DFT results

tellurantimony (Sb2Te3), oxygen interstitial defect
functional: DD-RSH-CAM
remark: an unsure finite-size correction; a lower state may be missing; spin-orbit coupling matters here, and is left out; a charge may not be stable; this method missed its lab check
E(-2/0) - E_VBM: 0.01 eV
E_CBM - E(-2/0): 0.27 eV

amorphous phase of InGaZnO4 (3 K/ps quench), O atom (bonded to 1 In, 2 Ga and 1 Zn at 1.88 to 2.45 Å), melt-quench model no. 1, without defects
functional: DFT-r2SCAN
remark: such values missed their lab check; a learned potential made the glass
¹⁷O C_Q: -5.10 MHz
asymmetry parameter η of the electric field gradient tensor: 0.88

Si42C10O64 model of amorphous silicon oxycarbide containing 9 at.% carbon and no hydrogen, reaction Si-C + H2O → Si-OH + H-C of one molecule with one Si-C bond, scission of one typical 1.89 Å bond, first shell of attacked Si: 2 O + 2 C, of departing C: 4 Si, Si–C–Si angles involving this bond 84°, 103° and 112°
functional: PBE0-D3(BJ) on r²SCAN+rVV10 geometries
remark: barely checked against measurements; the glass is a bond-switching model; probably about 0.2 eV too low, to judge by coupled cluster on molecules
energy of the transition state with respect to the separated reactants (free molecule and glass): 2.50 eV
E_act with respect to the molecule's most favorable state next to the bond: 2.37 eV

cubic Cu [Fm-3m, No. 225], helium interstitial defect, most favorable site, He coordination: 4 Cu, reference state: He(g)
functional: DFT-r2SCAN
remark: not checked against measurements
solution energy without ZPE correction: 4.16 eV
heat of solution with zero-point correction: 4.24 eV

reactant complex of the gas-phase ligand exchange Rh(C2H4)2(acac) + Al(CH3)3 → Rh(C2H4)2(CH3) + Al(acac)(CH3)2, singlet; acac: acetylacetonate
functional: PBE0-D3(BJ)//ωB97X-D3(BJ)
remark: not checked against measurements
enthalpy relative to the separated reactants at 298 K: -61.0 kJ/mol

reaction Ru(EtCp)* → Ru* + (EtCp)* on Ru(10-15)
functional: RPBE//rev-vdW-DF2
remark: this method puts whole depositions too far uphill
ΔE_rxn (species adsorbed separately): 0.38 eV

amorphous Al2O3 with 7.2×10¹⁴ OH/cm², MoCl5 adsorbed on a full inhibitor layer of methanesulfonic acid (bound by MeSO3H + OH* → CH3SO3* + H2O; 3.6 per nm²), less one molecule per cell,, in-plane cell area 1.11 nm²
functional: transition-state theory on HSE06-D3(BJ)//r²SCAN+rVV10
remark: not checked against measurements; one patch of a glass that a learned potential made; the adsorbed precursor has a lower state, perhaps behind a barrier; the slab has a lower form; with estimated vibrations
molecular desorption activation energy from the local Arrhenius slope at 400 °C: 1.13 eV
log10 of the first-order rate constant for molecular desorption in s⁻¹ at 250 °C: 6.4
log10 of the first-order rate constant for molecular desorption in s⁻¹ at 400 °C: 8.9
log10 of the first-order rate constant for molecular desorption in s⁻¹ at 550 °C: 10.4

cubic TiN [Fm-3m, No. 225], uniaxial strain ⊥ (111), zero transverse strain
functional: DFT-r2SCAN
remark: past the first instability in r2SCAN
strain energy at 15% tensile strain: 299.7 meV/atom
strain energy at 18% tensile strain: 416.3 meV/atom
strain energy at 21% tensile strain: 547.0 meV/atom
strain energy at 24% tensile strain: 689.6 meV/atom
strain energy at 27% tensile strain: 842.6 meV/atom
strain energy at 30% tensile strain: 1004.2 meV/atom

intact Si–O bond near the amorphous SiO2/amorphous InGaZnO4 interface, 0.4 Å into the amorphous InGaZnO4 from interface 1, total charge 0, reaction: Si-O + H2S → Si-SH + H-O
functional: HSE06 + transition-state theory with a kT/h prefactor
remark: one path at one site in one model; not checked against measurements
decadic logarithm of the forward rate constant in 1/s, corrected for zero-point energy, at 125 °C: -31.1
decadic logarithm of the forward rate constant in 1/s, corrected for zero-point energy, at 400 °C: -12.9
zero-point-corrected log10 of the reverse reaction rate in s⁻¹ at 125 °C: -12.8
zero-point-corrected log10 of the reverse reaction rate in s⁻¹ at 400 °C: -2.1

antipolar orthorhombic (Pbca) ZrO2 with Ga on 6.25% of the cation sites and Ta on 6.25% of the cation sites, stress-free, one quasi-random Zr28Ga2Ta2O64 cell
functional: DFT-r2SCAN
remark: not checked against measurements
short lattice constant of the pseudocubic cell: 5.017 angstrom
intermediate pseudocubic lattice parameter: 5.076 angstrom
longest pseudocubic axis: 5.242 angstrom

isolated F⁰–Ba⁰ atom pair, lowest electronic state identified
functional: scalar-relativistic r²SCAN
E_HOMO at R = 1.8 Å: -2.66 eV

gas-phase protolysis Ru(C2H5)Cp(CO)2 + HI → Ru(C2H5)I(CO)2 + CpH
functional: ωB97X-D3(BJ)
entropy change of the reaction at 298 K and 1 bar: 38.8 J/(mol K)
vibrational zero-point term in ΔrH: 7.4 kJ/mol

Mo(CO)3 on the Mo/Si-terminated (110) surface of tetragonal MoSi2
functional: optB88-vdW//rev-vdW-DF2
remark: the same calculation in rev-vdW-DF2 missed its lab check
formation energy w.r.t. Mo(s) + CH4(g) + H2O(g) + H2(g): 3.95 eV

gas-phase dissociative ionization e⁻ + CuCp(N2) → Cu(N2) + Cp⁺ + 2 e⁻
functional: B2GP-PLYP-D3(BJ)//ωB97X-D3(BJ)
remark: not checked against measurements; a ligand is only loosely held, with no true bond
thermochemical threshold at 0 K: 11.75 eV

one Pb atom on free-standing pristine monolayer GaS, where it lands
functional: r²SCAN+rVV10
QB(Pb): 0.14 e
Hirshfeld magnetic moment of Pb: 1.57 μB
net spin moment: 2 μB
shortest Pb–S distance d_min: 2.75 angstrom

amorphous In-Ga-Zn oxide (In:Ga:Zn = 5:1:6), In atom (neighbours O at 2.09, 2.19, 2.26 and 2.30 Å; nearest metal Zn at 2.90 Å; 1.79 Å from the defect) with the most spin in its sphere at an O vacancy holding one H (charge 0; as H on metal; the missing O was bonded to 2 In and 2 Zn; nearest metals In at 1.8 Å, In at 2.0 Å, In at 2.5 Å, Zn at 2.5 Å and Zn at 2.8 Å)
functional: DFT-r2SCAN
remark: a learned potential made the glass; it may ionize in a larger cell; this form is never the stable one in HSE06
s-orbital spin population in the atom's PAW sphere: 0.085 electrons
l = 1 projected spin population in the atom's PAW augmentation sphere: 0.054 electrons
d-orbital spin population in the atom's PAW sphere: 0.010 electrons